According to r2SCAN meta-GGA, a gallium dopant on a palladium site (11-fold site) in trigonal Pd₂Ge (space group P31m, #157) (on 1 of 18 sublattice sites) has a density of states within about 0.4 eV of the Fermi energy of 0.210 states/eV per atom. At the HSE06 hybrid DFT level, Ta2W3 (space group R-3m) shows a density of states within about 0.4 eV of the Fermi energy of 0.418 states/eV per atom.